pristine Ge(100) with tilted dimers in a p(2×2) arrangement, PH3 adsorbed, 1.28 nm² cell by r2SCAN+rVV10 -> shortest distance from the molecule's P to the surface's Ge 2.39 Å